Computed values

r2SCAN+rVV10 predicts that Ga0.75Sc0.25N (zinc blende, compensating vacancies: 2.08% of cation sites, 2.08% of N sites) (stress-free, one quasi-random Ga35Sc12N47 cell) (remark: not checked against measurements) has an E − E_wz of 66.0 meV per formula unit.